First-principles data

Formula	Case	Method	Remark	Result
gas-phase reaction Ru(C2H5)Cp(CO)2 + Si(OH)(NH2)3 → Ru(OSi(NH2)3)Cp(CO)2 + C2H6	second reactant: a molecular model of a silanol on nitride; surface modeled: silicon nitride	transition-state theory with Eckart tunneling on ωB97M-V//ωB97X-D3(BJ)	not checked against measurements	base-10 logarithm of the high-pressure-limit probability of reaction per collision at 100 °C -34.6; base-10 logarithm of the high-pressure-limit probability of reaction per collision at 200 °C -28.8; base-10 logarithm of the high-pressure-limit probability of reaction per collision at 300 °C -25.1; base-10 logarithm of the high-pressure-limit probability of reaction per collision at 400 °C -22.4
vapor-phase conversion of GeCl4 and SiH3N(CH3)2 into GeCl3N(CH3)2 and SiH3Cl by exchange of ligands	-	transition-state theory with Eckart tunneling on ωB97M-V//ωB97X-D3(BJ)	not checked against measurements; part of the path wasn't followed, so the barrier may be higher	base-10 logarithm of the high-pressure-limit probability of reaction per collision at 100 °C -14.3; base-10 logarithm of the high-pressure-limit probability of reaction per collision at 200 °C -12.6; base-10 logarithm of the high-pressure-limit probability of reaction per collision at 300 °C -11.6; base-10 logarithm of the high-pressure-limit probability of reaction per collision at 400 °C -10.8
gas-phase silylation Ir(C2H4)2Cp + SiH4 → Ir(C2H4)2(SiH3) + CpH	-	transition-state theory with Eckart tunneling on ωB97M-V//ωB97X-D3(BJ)	not checked against measurements	base-10 logarithm of the high-pressure-limit probability of reaction per collision at 100 °C -21.8; base-10 logarithm of the high-pressure-limit probability of reaction per collision at 200 °C -18.0; base-10 logarithm of the high-pressure-limit probability of reaction per collision at 300 °C -15.5; base-10 logarithm of the high-pressure-limit probability of reaction per collision at 400 °C -13.7
silylation channel of the gas-phase Rh(CH2CHCH2)3 + SiH2Cl2 reaction leading to Rh(CH2CHCH2)2(SiHCl2) + CH3CHCH2	-	transition-state theory with Eckart tunneling on ωB97M-V//ωB97X-D3(BJ)	not checked against measurements	base-10 logarithm of the high-pressure-limit probability of reaction per collision at 100 °C -10.0; base-10 logarithm of the high-pressure-limit probability of reaction per collision at 200 °C -9.1; base-10 logarithm of the high-pressure-limit probability of reaction per collision at 300 °C -8.5; base-10 logarithm of the high-pressure-limit probability of reaction per collision at 400 °C -8.1
bare TiN(100) surface	reaction [C5H4N]* + Ru(EtCp)2 → EtCp* + [C5H4N]Ru(EtCp)* (Ru(EtCp)2 = bis(ethylcyclopentadienyl)ruthenium) at a full inhibitor layer of pyridine (bound by pyridine → C5H4N* + ½ H2; 4.5 per nm²), less one molecule per cell,, cell footprint 1.78 nm², gas pressure set to 10 Pa	transition-state theory on r2SCAN+rVV10	not checked against measurements; a structure isn't fully relaxed; from a constrained structure, not a true saddle; with estimated vibrations	lg of the reactive collision probability at the surface at 250 °C -56.8
the gas-phase ligand exchange Ti(N(CH3)2)3Cp + BH3 → TiH(N(CH3)2)2Cp + BH2N(CH3)2	-	transition-state theory with Eckart tunneling on ωB97M-V//ωB97X-D3(BJ)	not checked against measurements; in ωB97M-V at 300 °C it's limited by collisions, so only an upper bound; overstated, as the saddle lies below the reactants	base-10 logarithm of the high-pressure-limit probability of reaction per collision at 100 °C 0.0; base-10 logarithm of the high-pressure-limit probability of reaction per collision at 200 °C 0.0; base-10 logarithm of the high-pressure-limit probability of reaction per collision at 300 °C 0.0; base-10 logarithm of the high-pressure-limit probability of reaction per collision at 400 °C 0.0
vapor-phase conversion of GeH4 and Al(CH3)3 into GeH3CH3 and AlH(CH3)2 by exchange of ligands	-	transition-state theory with Eckart tunneling on ωB97M-V//ωB97X-D3(BJ)	not checked against measurements	base-10 logarithm of the high-pressure-limit probability of reaction per collision at 100 °C -20.8; base-10 logarithm of the high-pressure-limit probability of reaction per collision at 200 °C -17.3; base-10 logarithm of the high-pressure-limit probability of reaction per collision at 300 °C -15.0; base-10 logarithm of the high-pressure-limit probability of reaction per collision at 400 °C -13.3
bare W(110) slab	reaction SiH3(nBu) → SiH2(nBu)* + H* (SiH3(nBu) = butylsilane), cell footprint 1.13 nm², gas pressure set to 10 Pa	transition-state theory on r2SCAN+rVV10	this method missed its lab check on sticking probabilities; an upper limit; no saddle was found	lg of the reactive collision probability at the surface at 250 °C 0.0
amorphous Si3N4 surface with 4.3 NH2 nm⁻² and 4.3 NH nm⁻²	reaction N-H* + Hf(OiPr)4 → N-Hf(OiPr)3* + iPrOH (Hf(OiPr)4 = tetraisopropoxohafnium) at a full inhibitor layer of acetylacetone (enol) (bound by Hacac + NH2* → C5H7O2* + NH3; 3.4 per nm²), less one molecule per cell,, cell footprint 1.16 nm², gas pressure set to 10 Pa	transition-state theory on r2SCAN+rVV10	not checked against measurements; from a constrained structure, not a true saddle; its edge-sharing tetrahedra may be unusually reactive; one patch of a glass that a learned potential made; the slab has a lower form; with estimated vibrations	lg of the reactive collision probability at the surface at 250 °C -23.4
the gas-phase ligand exchange SiHCl3 + SiH2Cl2 → SiCl4 + SiH3Cl	-	transition-state theory with Eckart tunneling on ωB97M-V//ωB97X-D3(BJ)	not checked against measurements	base-10 logarithm of the high-pressure-limit probability of reaction per collision at 100 °C -31.6; base-10 logarithm of the high-pressure-limit probability of reaction per collision at 200 °C -26.1; base-10 logarithm of the high-pressure-limit probability of reaction per collision at 300 °C -22.5; base-10 logarithm of the high-pressure-limit probability of reaction per collision at 400 °C -19.9
Pt(PF3)3 + HCl → PtHCl(PF3)3 (gas phase, oxidative addition)	-	transition-state theory with Eckart tunneling on ωB97M-V//ωB97X-D3(BJ)	this method missed its lab check on rates; may be far slower at low pressure	base-10 logarithm of the high-pressure-limit probability of reaction per collision at 100 °C -11.8; base-10 logarithm of the high-pressure-limit probability of reaction per collision at 200 °C -10.2; base-10 logarithm of the high-pressure-limit probability of reaction per collision at 300 °C -9.2; base-10 logarithm of the high-pressure-limit probability of reaction per collision at 400 °C -8.4
amorphous Al2O3 surface bearing 7.2 OH groups per nm²	reaction [C5H7O2]* + Ru(EtCp)2 → EtCp* + [C5H7O2]Ru(EtCp)* (Ru(EtCp)2 = bis(ethylcyclopentadienyl)ruthenium) at a full inhibitor layer of acetylacetone (enol) (bound by Hacac + OH* → C5H7O2* + H2O; 3.6 per nm²), cell footprint 1.11 nm², gas pressure set to 10 Pa	transition-state theory on r2SCAN+rVV10	not checked against measurements; a surface atom is drawn up, over an unknown barrier; from a constrained structure, not a true saddle; one patch of a glass that a learned potential made; the slab has a lower form; with estimated vibrations	lg of the reactive collision probability at the surface at 250 °C -42.0
the gas-phase ligand exchange NbCl5 + Al(CH3)3 → Nb(CH3)Cl4 + Al(CH3)2Cl	-	transition-state theory with Eckart tunneling on ωB97M-V//ωB97X-D3(BJ)	not checked against measurements; in ωB97M-V at 300 °C it's limited by collisions, so only an upper bound; overstated, as the saddle lies below the reactants	base-10 logarithm of the high-pressure-limit probability of reaction per collision at 100 °C 0.0; base-10 logarithm of the high-pressure-limit probability of reaction per collision at 200 °C 0.0; base-10 logarithm of the high-pressure-limit probability of reaction per collision at 300 °C -0.1; base-10 logarithm of the high-pressure-limit probability of reaction per collision at 400 °C -0.6
the gas-phase abstraction Cu(iPr-amd) + CH3 → Cu(CH3CH(CH3)NC(CH3)NC(CH3)CH3) + CH4	iPr-amd: N,N'-diisopropylacetamidinate	transition-state theory with Eckart tunneling on ωB97M-V//ωB97X-D3(BJ)	not checked against measurements; overstated, as the saddle lies below the reactants	base-10 logarithm of the high-pressure-limit probability of reaction per collision at 100 °C -1.0; base-10 logarithm of the high-pressure-limit probability of reaction per collision at 200 °C -1.7; base-10 logarithm of the high-pressure-limit probability of reaction per collision at 300 °C -2.2; base-10 logarithm of the high-pressure-limit probability of reaction per collision at 400 °C -2.4
amorphous MoO3 with 4.1 OH per nm² (a model of molybdenum's native oxide)	reaction OH* + BuPO3H2 → O2P(OH)Bu* + H2O (BuPO3H2 = butylphosphonic acid), 1.46 nm² cell, gas at 10 Pa	transition-state theory on ωB97M-V//r2SCAN+rVV10	r2SCAN+rVV10 missed its lab check on sticking probabilities; a higher saddle may lie on the way; no saddle was found; one patch of a glass that a learned potential made; the path is probably at a poor site	lg of the reactive collision probability at the surface at 250 °C -1.3
gas-phase reaction SiCl(CH3)3 + Si(NH2)4 → Si(CH3)3(NH2) + SiCl(NH2)3	second reactant: a molecular model of an amino group; surface modeled: silicon nitride	transition-state theory with Eckart tunneling on ωB97M-V//ωB97X-D3(BJ)	not checked against measurements	base-10 logarithm of the high-pressure-limit probability of reaction per collision at 100 °C -16.3; base-10 logarithm of the high-pressure-limit probability of reaction per collision at 200 °C -14.2; base-10 logarithm of the high-pressure-limit probability of reaction per collision at 300 °C -12.8; base-10 logarithm of the high-pressure-limit probability of reaction per collision at 400 °C -11.8
bare Pt(111) slab	reaction Mo(PhEt)2 → C16H19Mo* + H* (by C-H scission; Mo(PhEt)2 = bis(ethylbenzene)molybdenum), cell footprint 1.07 nm², gas pressure set to 10 Pa	transition-state theory on rev-vdW-DF2//r2SCAN+rVV10	this method missed its lab check on sticking probabilities; a structure isn't fully relaxed; crowded by its periodic images; its electronic state is in doubt; with estimated vibrations	lg of the reactive collision probability at the surface at 250 °C 0.0
amorphous Ta2O5 surface bearing 4.7 OH groups per nm²	reaction O-H* + Ru(EtCp)2 → O-Ru(EtCp)* + EtCpH (Ru(EtCp)2 = bis(ethylcyclopentadienyl)ruthenium) at a full inhibitor layer of acetylacetone (enol) (bound by Hacac + OH* → C5H7O2* + H2O; 3.1 per nm²), cell footprint 1.27 nm², gas pressure set to 10 Pa	transition-state theory on ωB97M-V//r2SCAN+rVV10	not checked against measurements; no saddle was found; one patch of a glass that a learned potential made; the products lie above the transition state; the slab has a lower form; with estimated vibrations	lg of the reactive collision probability at the surface at 250 °C -17.7
IrCl(CO)2 + SiH2Cl2 → Ir(SiH2Cl)Cl2(CO)2 (gas phase, oxidative addition)	-	transition-state theory with Eckart tunneling on ωB97M-V//ωB97X-D3(BJ)	this method missed its lab check on rates; overstated, as the saddle lies below the reactants; may be far slower at low pressure	base-10 logarithm of the high-pressure-limit probability of reaction per collision at 100 °C -1.6; base-10 logarithm of the high-pressure-limit probability of reaction per collision at 200 °C -2.6; base-10 logarithm of the high-pressure-limit probability of reaction per collision at 300 °C -3.2; base-10 logarithm of the high-pressure-limit probability of reaction per collision at 400 °C -3.7
gas-phase ligand exchange Ir(acac)(cod) + BH3 → IrH(cod) + BH2OC(CH3)(CHC(CH3)(O))	acac: acetylacetonate, cod: 1,5-cyclooctadiene	transition-state theory with Eckart tunneling on ωB97M-V//ωB97X-D3(BJ)	not checked against measurements; overstated, as the saddle lies below the reactants; the pair may be trapped as a complex	base-10 logarithm of the high-pressure-limit probability of reaction per collision at 100 °C -1.1; base-10 logarithm of the high-pressure-limit probability of reaction per collision at 200 °C -0.8; base-10 logarithm of the high-pressure-limit probability of reaction per collision at 300 °C -1.2; base-10 logarithm of the high-pressure-limit probability of reaction per collision at 400 °C -1.6
bare Mo(110) slab	reaction MeSO3H → O3SMe* + H* (by O-H scission; MeSO3H = methanesulfonic acid), cell footprint 1.12 nm², gas pressure set to 10 Pa	transition-state theory on optB88-vdW//r2SCAN+rVV10	r2SCAN+rVV10 missed its lab check on sticking probabilities; a lower, reacted state exists; an upper limit; no saddle was found	lg of the reactive collision probability at the surface at 250 °C 0.0
gas-phase abstraction reaction of ZrF4 with SiH3 to give ZrF3 and SiH3F	-	transition-state theory with Eckart tunneling on ωB97M-V//ωB97X-D3(BJ)	not checked against measurements	base-10 logarithm of the high-pressure-limit probability of reaction per collision at 100 °C -8.6; base-10 logarithm of the high-pressure-limit probability of reaction per collision at 200 °C -7.5; base-10 logarithm of the high-pressure-limit probability of reaction per collision at 300 °C -6.8; base-10 logarithm of the high-pressure-limit probability of reaction per collision at 400 °C -6.3
hydroxylated monoclinic ZrO2(-111), with 4.5 bridging OH per nm²	reaction [C2H5O]* + HfCl4 → Cl* + [C2H5O]HfCl3* at a full inhibitor layer of ethanol (bound by EtOH + OH* → C2H5O* + H2O; 4.5 per nm²), 1.33 nm² cell, gas at 10 Pa	transition-state theory on HSE06-D3(BJ)//r2SCAN+rVV10	not checked against measurements; from a constrained structure, not a true saddle; with estimated vibrations	lg of the reactive collision probability at the surface at 250 °C 0.0
methylated amorphous SiO2 (a model of SiOCH), with 2.8 Si-CH3 and 1.4 OH per nm²	reaction O-H* + Ta(NtBu)(NMe2)3 → O-Ta(NtBu)(NMe2)2* + HNMe2 (Ta(NtBu)(NMe2)3 = (tert-butylimido)tris(dimethylamido)tantalum), 1.45 nm² cell, gas at 10 Pa	transition-state theory on optB88-vdW//r2SCAN+rVV10	r2SCAN+rVV10 missed its lab check on sticking probabilities; an upper limit; no saddle was found; one patch of a glass that a learned potential made; the slab may have a lower form	lg of the reactive collision probability at the surface at 250 °C 0.0
IrCl3 + NH3 → IrH(NH2)Cl3 (gas phase, oxidative addition)	-	transition-state theory with Eckart tunneling on ωB97M-V//ωB97X-D3(BJ)	this method missed its lab check on rates; needs a change of spin, so may be far slower; may be far slower at low pressure; the pair may be trapped as a complex; strong spin-orbit coupling is left out	log10 of the per-collision reaction probability at 100 °C for the triplet pathway in the high-pressure limit -4.9; log10 of the per-collision reaction probability at 200 °C for the triplet pathway in the high-pressure limit -4.8; log10 of the per-collision reaction probability at 300 °C for the triplet pathway in the high-pressure limit -4.8; log10 of the per-collision reaction probability at 400 °C for the triplet pathway in the high-pressure limit -4.7
the gas-phase reaction MoCl5 + SiH(NH2)3 → MoHCl4 + SiCl(NH2)3	second reactant: a molecular model of a hydride on nitride; surface modeled: silicon nitride	transition-state theory with Eckart tunneling on ωB97M-V//ωB97X-D3(BJ)	not checked against measurements; overstated, as the saddle lies below the reactants	base-10 logarithm of the high-pressure-limit probability of reaction per collision at 100 °C -5.6; base-10 logarithm of the high-pressure-limit probability of reaction per collision at 200 °C -5.8; base-10 logarithm of the high-pressure-limit probability of reaction per collision at 300 °C -6.0; base-10 logarithm of the high-pressure-limit probability of reaction per collision at 400 °C -6.1
protonolysis reaction WCl5 + CH3CH(CH3)OH → W(CH3CH(CH3)O)Cl4 + HCl in the gas phase	-	transition-state theory with Eckart tunneling on ωB97M-V//ωB97X-D3(BJ)	this method missed its lab check on rates; overstated, as the saddle lies below the reactants; strong spin-orbit coupling is left out	base-10 logarithm of the high-pressure-limit probability of reaction per collision at 100 °C -3.2; base-10 logarithm of the high-pressure-limit probability of reaction per collision at 200 °C -3.8; base-10 logarithm of the high-pressure-limit probability of reaction per collision at 300 °C -4.1; base-10 logarithm of the high-pressure-limit probability of reaction per collision at 400 °C -4.3
gas-phase oxidative addition Ru(C2H5)Cp(CO) + CH3OH → RuH(C2H5)(CH3O)Cp(CO)	-	transition-state theory with Eckart tunneling on ωB97M-V//ωB97X-D3(BJ)	this method missed its lab check on rates; may be far slower at low pressure	base-10 logarithm of the high-pressure-limit probability of reaction per collision at 100 °C -19.0; base-10 logarithm of the high-pressure-limit probability of reaction per collision at 200 °C -16.2; base-10 logarithm of the high-pressure-limit probability of reaction per collision at 300 °C -14.3; base-10 logarithm of the high-pressure-limit probability of reaction per collision at 400 °C -12.9
gas-phase reaction Al(CH3CH(CH3)O)(CH3)2 + Si(NH2)4 → Al(NHSi(NH2)3)(CH3CH(CH3)O)(CH3) + CH4	second reactant: a molecular model of an amino group; surface modeled: silicon nitride	transition-state theory with Eckart tunneling on ωB97M-V//ωB97X-D3(BJ)	not checked against measurements	base-10 logarithm of the high-pressure-limit probability of reaction per collision at 100 °C -8.6; base-10 logarithm of the high-pressure-limit probability of reaction per collision at 200 °C -8.4; base-10 logarithm of the high-pressure-limit probability of reaction per collision at 300 °C -8.2; base-10 logarithm of the high-pressure-limit probability of reaction per collision at 400 °C -8.1
the gas-phase protolysis SiHCl3 + (CH3)2NNH2 → SiHCl2NHN(CH3)2 + HCl	-	transition-state theory with Eckart tunneling on ωB97M-V//ωB97X-D3(BJ)	this method missed its lab check on rates	base-10 logarithm of the high-pressure-limit probability of reaction per collision at 100 °C -12.7; base-10 logarithm of the high-pressure-limit probability of reaction per collision at 200 °C -11.4; base-10 logarithm of the high-pressure-limit probability of reaction per collision at 300 °C -10.4; base-10 logarithm of the high-pressure-limit probability of reaction per collision at 400 °C -9.8
bare Ru(0001) slab	reaction Mo(PhEt)2 → C16H19Mo* + H* (by C-H scission; Mo(PhEt)2 = bis(ethylbenzene)molybdenum), cell footprint 1.01 nm², gas pressure set to 10 Pa	transition-state theory on optB88-vdW//r2SCAN+rVV10	r2SCAN+rVV10 missed its lab check on sticking probabilities; a structure isn't fully relaxed; crowded by its periodic images	lg of the reactive collision probability at the surface at 250 °C 0.0
gas-phase ligand exchange Pt(MeCp)(CH3)3 + BCl3 → Pt(MeCp)(CH3)2Cl + BCl2CH3	-	transition-state theory with Eckart tunneling on ωB97M-V//ωB97X-D3(BJ)	not checked against measurements; part of the path wasn't followed, so the barrier may be higher	base-10 logarithm of the high-pressure-limit probability of reaction per collision at 100 °C -16.4; base-10 logarithm of the high-pressure-limit probability of reaction per collision at 200 °C -14.4; base-10 logarithm of the high-pressure-limit probability of reaction per collision at 300 °C -13.0; base-10 logarithm of the high-pressure-limit probability of reaction per collision at 400 °C -12.1